Simulation summary

cubic diamond (C), beryllium-silicon pair (Be(C)–Si(C)), minimum-energy configuration at every charge state
functional: HSE06 hybrid DFT
remark: the pair may not be bound
(−/2−) defect level above the top of the valence band: 4.46 eV
pressure dependence of the (-1/-2) level above EV, d(ET − EV)/dP: 8 meV/GPa
pressure coefficient of the energy separation from the (-1/-2) level up to the CBM: -3 meV/GPa

4H-SiC in P6₃mc, boron-magnesium pair (B(C)–Mg(Si)), C k site and Si k site, total magnetization 0 μB at defect charge -1 and 1 μB at -2, relaxed to a metastable local minimum at charge -1
functional: HISS
remark: this method missed its lab check
(−/2−) defect level above the top of the valence band: 2.08 eV
(−/2−) defect level below the bottom of the conduction band: 1.60 eV

CuAu-ordered GaAlAs₂ in P4̄m2, nickel at the aluminum position (Ni(Al)), atomically ordered alloy
functional: r²SCAN with HSE06 band edges
remark: less sure for a partly filled d or f shell; this method missed its lab check
acceptor ionization energy (0/−): 0.69 eV
(0/−) defect level below the bottom of the conduction band: 1.16 eV

In on Se's site in free-standing monolayer 1T-PtSe2
functional: r²SCAN+rVV10
remark: an unsure charge correction; such values missed their lab check
(−/2−) defect level above the top of the valence band: 2.19 eV
(−/2−) defect level below the bottom of the conduction band: -0.62 eV
(-1/-2) charge transition level relative to the vacuum level: -3.76 eV

rhombohedral LaAlO3 in R-3c, Mo on Al's site
functional: G0W0 from r²SCAN + r²SCAN relaxation energies
remark: less sure for a partly filled d or f shell; r2SCAN misplaces the host's 4f levels; the host's gap may be too narrow; not converged with the cell's size; not checked against measurements
(3+/2+) defect level above the top of the valence band: 2.30 eV

rhombohedral BaTiO₃, manganese at the titanium position (Mn(Ti))
functional: HSE06 hybrid DFT
remark: less sure for a partly filled d or f shell; a charge may not be stable; the host's gap is unsure; this method missed its lab check
(2+/+) defect level above the top of the valence band: 0.45 eV
(2+/+) defect level below the bottom of the conduction band: 3.71 eV
(+/0) defect level above the top of the valence band: 0.62 eV
donor ionization energy (+/0): 3.54 eV

monoclinic ZrO₂, calcium-nitrogen pair (Ca(Zr)–N(O)), minimum-energy configuration at every charge state
functional: r2SCAN meta-GGA
remark: not checked against measurements
(3+/2+) defect level above the top of the valence band: 0.45 eV
pressure dependence of the (+3/+2) level above EV, d(ET − EV)/dP: -16 meV/GPa
pressure coefficient of the energy separation from the (+3/+2) level up to the CBM: 17 meV/GPa

Co atom inserted into amorphous SnO₂, ensemble mean over amorphous models, lowest-energy site in each
functional: HSE06 on r²SCAN geometries
remark: not checked against measurements; a learned potential made the glass
(3+/2+) defect level above the top of the valence band: 0.92 eV

wurtzite AlN in P63mc, Ta on Al's site, net spin 0 μB at charge +2 and 1 μB at charge +1
functional: HISS
remark: this method missed its lab check
(2+/+) defect level above the top of the valence band: 3.74 eV
(2+/+) defect level below the bottom of the conduction band: 2.88 eV

β-Ga₂O₃, vacancy-hydrogen pair (Vac(Ga)–Hᵢ), Ga site type: 4 × O at mean 1.84 Å, spin polarization 1 μB at q = -1 and 0 μB at q = -2, metastable minimum used for q = -1
functional: HISS
remark: this method missed its lab check
(−/2−) defect level above the top of the valence band: 2.16 eV
(−/2−) defect level below the bottom of the conduction band: 3.23 eV

diamond-cubic Ge in Fd-3m, S on Ge's site next to interstitial F, in its lowest form at each charge
functional: r2SCAN meta-GGA
remark: one charge would lose its carrier to a band
(+/−) defect level above the top of the valence band: 0.52 eV
pressure dependence of the (+1/-1) level above EV, d(ET − EV)/dP: -1 meV/GPa
pressure coefficient of the energy separation from the (+1/-1) level up to the CBM: 47 meV/GPa

2H-WS₂ in P6₃/mmc, nitrogen at the sulfur position (N(S)), total spin moment of 1 μB in the 0 charge state and 0 μB in the -1 charge state
functional: HISS
remark: this method missed its lab check
acceptor ionization energy (0/−): 0.17 eV
(0/−) defect level below the bottom of the conduction band: 1.47 eV